Simulation summary

Q: What does hybrid DFT (HSE06) give for TiSrSb (I4/mmm) ((110)-plane biaxial strain: +1%, cell clamped out of plane) (remark: without LO-TO splitting)?
A: The highest zone-center phonon frequency is 227 cm⁻¹.

Task: estimate the DFT-PBEsol result for ordered Ni2Si0.5Ge0.5 (Imma) (remark: without LO-TO splitting).
Answer: highest zone-center phonon frequency 438 cm⁻¹

Task: estimate the hybrid DFT (HSE06) result for CuRuNb2 (Cmmm) (remark: without LO-TO splitting).
Answer: highest zone-center phonon frequency 248 cm⁻¹

Task: estimate the DFT-PBEsol result for Pd4NiAu (P4/mmm) (remark: without LO-TO splitting).
Answer: highest zone-center phonon frequency 241 cm⁻¹

Q: What does SevenNet-l3i5 (machine-learned potential) give for Ba3SrAu2O4Cl2 (Cm) (remark: without LO-TO splitting)?
A: The highest zone-center phonon frequency is 537 cm⁻¹.

Q: What does DFT-PBEsol give for Cu3SrO4 (Cmmm) (remark: doubtful; without LO-TO splitting)?
A: The highest zone-center phonon frequency is 551 cm⁻¹.

Task: estimate the DFT (r2SCAN) result for ordered In0.5Ga0.5As0.75Sb0.25 (P3m1) (+1.6% [1-100] uniaxial strain, lateral dimensions fixed) (remark: without LO-TO splitting).
Answer: highest zone-center phonon frequency 248 cm⁻¹

Task: estimate the DFT-PBEsol result for Ge2BiInTe5 (Cm) (remark: doubtful: differences from other cells or methods may come from unequal k-meshes, smearings or other settings; without LO-TO splitting).
Answer: highest zone-center phonon frequency 152 cm⁻¹

Task: estimate the hybrid DFT (HSE06) result for Ti6N (Cmmm) (remark: without LO-TO splitting).
Answer: highest zone-center phonon frequency 700 cm⁻¹

Task: estimate the DFT-PBEsol result for W3CuAl2 (P2/m) (remark: without LO-TO splitting).
Answer: highest zone-center phonon frequency 347 cm⁻¹

Task: estimate the DFT-PBEsol result for MoNaCl6 (R-3) (remark: without LO-TO splitting).
Answer: highest zone-center phonon frequency 360 cm⁻¹

Q: What does MACE-MPA-0 (machine-learned potential) give for AgCuZnGeTe4 (I-4) (+0.75% biaxial strain in the (001) plane) (remark: without LO-TO splitting)?
A: The highest zone-center phonon frequency is 190 cm⁻¹.

Task: estimate the HSE06+D3(BJ) result for SnCdS3 (R-3) (remark: without LO-TO splitting).
Answer: highest zone-center phonon frequency 365 cm⁻¹

Task: estimate the PET-MAD-S 1.6 (machine-learned potential) result for MoTi2NbB4 (Amm2) (remark: without LO-TO splitting).
Answer: highest zone-center phonon frequency 673 cm⁻¹

Task: estimate the hybrid DFT (HSE06) result for In2Ba (Imma) ((001) biaxial strain, ε = -1.5%) (remark: without LO-TO splitting).
Answer: highest zone-center phonon frequency 145 cm⁻¹

Q: What does MACE-MPA-0 (machine-learned potential) give for NiLi5 (P-62m) (remark: without LO-TO splitting)?
A: The highest zone-center phonon frequency is 390 cm⁻¹.